Computed values

crystal; system; method; remark; result
Hf-doped Σ5 (001) twist grain boundary in fcc Rh; Γ = 1/0.72 atoms/nm²; RPBE; the same calculation in r2SCAN missed its lab check; segregation energy from a substitutional site in bulk Rh (negative if bound) (most stable site) -0.44 eV
dissociation of adsorbed WOF4 into adsorbed WOF3 and F on O-covered, Si-terminated tetragonal WSi2(112) (12.1 O nm⁻²); lateral cell area: 1.24 nm²; harmonic transition-state theory on optB88-vdW//rev-vdW-DF2; "the same calculation in rev-vdW-DF2 missed its lab check on clean surfaces' barriers; the surface itself rearranges; an adsorbed state may be short-lived; it may split as it lands; the barrier may be too high, as the path starts above the reactants' lowest state; the layer rearranges into a higher form than its reference, and a lower one may exist; may include a further rebuilding of the surface; DFT didn't follow the whole path; an earlier saddle may be higher"; "log10 of the forward rate constant in s⁻¹ (200 °C) 0.9; log10 of the forward rate constant in s⁻¹ (300 °C) 2.9; log10 of the forward rate constant in s⁻¹ (400 °C) 4.4"
reconstruction of clean monoclinic HfO2(001) in which 2 Cl were then put in place of O at 2.8 per nm²; recoil ejection of HfCl from the surface, HfCl kicked as a whole normal to and out of the surface, 3 Hf-O and 1 Hf-Cl bonds to the surface, Hf lying 2.27 Å below the top atom, 1.06 nm² lateral cell, 0 K; PBEsol on r2SCAN geometries; not checked against measurements; frozen-atom removal energy (to take neutral HfCl far away with every atom frozen) 18.28 eV
H/Si(111) (H-capped everywhere but the reacting site); band of the bend of SiH bonded to three Si (4 modes per cell) beside the reacting site before the step SiH2Cl2(g) → SiHCl2* + H* (at two neighbouring top atoms (bare Si and bare Si)), A_cell = 1.2 nm²; r2SCAN+rVV10; not checked against measurements; infrared intensity (per cell, field normal to the surface) 0.0 km/mol
amorphous InGaZnO4 with 6.9 OH/nm²; "band of the O-H stretch of weakly hydrogen-bonded OH bonded to Ga and In (one mode per cell) at the reacting site before the step O-H* + O-Si(SiCl3)Cl2* → (O)2Si(SiCl3)Cl* + HCl (earlier: Si2Cl6 binds at O-H and loses Cl as HCl; SiCl3 = trichlorosilyl), A_cell = 1.2 nm²"; GGA-PBEsol; one small patch, and a learned potential made the glass; mean length of the stretching bonds 0.982 Å
Pca2₁ ZrO2 with 6.25% Ca on cation sites, compensated by vacancies on 3.12% of O sites; (001) thin film under +2% biaxial strain, one quasirandom Zr30Ca2O62 supercell; GGA-PBEsol; "not checked against measurements; the polar phase is strongly distorted"; mean optical permittivity 5.36
α-Al2O3(0001), hydroxylated (bridging OH: 15.3 per nm²); one impact of a neutral 50 eV Ar atom, straight down the normal, aimed 1.44 Å off the H atom sitting 0.8 Å above the top and 0.95 Å off the O atom at the top, slab at 0 K, depth measured downward from the host's highest atom, negative above; r2SCAN molecular dynamics; "the total energy wasn't well conserved; one trajectory, not a mean"; "kinetic energy of the slab (at 301 fs) 11.08 eV; kinetic energy of the slab (at 423.5 fs) 9.15 eV"
amorphous indium-zinc oxide (5:1 In:Zn); "O atom (bonded to 3 In; 3.04 Å from the defect) at an O vacancy (charge +2; the missing O was bonded to 4 In; nearest metals In at 2.2 Å, In at 2.2 Å, In at 2.4 Å, In at 2.4 Å and In at 3.0 Å)"; LAK on r2SCAN geometries; "such values missed their lab check; a learned potential made the glass"; quadrupole coupling C_Q of ¹⁷O 5.51 MHz